crystal & space group & case & method & remark & result & lab value \\
\hline
Sc5Co4Pd & P4/mmm & - & DFT (r2SCAN) & - & lowest optical phonon at the zone centre (negative if imaginary) 60.18 cm⁻¹ & - \\
GeSi5C2 & P3m1 & - & hybrid DFT (HSE06) & - & lowest optical phonon at the zone centre (negative if imaginary) 81.47 cm⁻¹ & - \\
SrLaS2F & P4/nmm & - & hybrid DFT (HSE06) & - & formation energy -2.8 eV/atom & - \\
CaPbTe2 & R-3m & - & DFT (r2SCAN) & - & calculated smallest direct gap 1.902 eV & - \\
PtFe2Ni & R-3m & - & PBEsol+DMFT & - & largest lasting moment of a d shell in the paramagnet 2.481 μB; largest instantaneous moment of a d shell 2.732 μB & - \\
Ga2AlP3 & Cmc21 & - & BEEF-vdW & - & calculated smallest direct gap 1.764 eV & - \\
Ga3Al5N8 & P3m1 & - & hybrid DFT (HSE06) & - & calculated band gap 4.4 eV & - \\
tetragonal AgGaS2 & - & ε_[001] = +1.5%, uniaxial & DFT-PBEsol & - & calculated band gap 0.9 eV & unstrained AgGaS2 (chalcopyrite, I-42d): band gap 2.73 eV (300 K) \\
ZrPt2Se6 & P-3m1 & at 8 GPa & HSE06+D3(BJ) & - & calculated band gap 0.0 eV & - \\
VMo2 & C2/m & - & r2SCAN+rVV10 & - & formation energy -0.1 eV/atom & - \\
Ba2AuO2Br & R-3m & - & DFT-PBEsol & doubtful & hole mass (harmonic mean over directions) 3.942 m_e & - \\
GaAlB2P4 & Pm & -2.4% (100) biaxial strain & LDA (VWN) & doubtful: the gap is so narrow that the bands may be crossed or inverted & calculated band gap 0.1 eV & - \\